DFT results

Ba2O6ScZr [Fm-3m], S-for-O substitution, 1/18 substitution by r2SCAN meta-GGA → substitution energy 3.0 eV
AlCaGePt2 [P4/nmm], Pb-for-Al substitution, Pb doping level: 25% by mBEEF → density of states within about 0.4 eV of the Fermi level 0.504 states/eV per atom
Pd13Sn2 [P-1] by mBEEF → calculated band gap 0.0 eV
Ga6NTa10 [P-31m], Al-for-Ga substitution, 1/12 substitution by r²SCAN+SOC (remark: doubtful: it includes the strain energy of another functional's geometry) → substitution energy 0.2 eV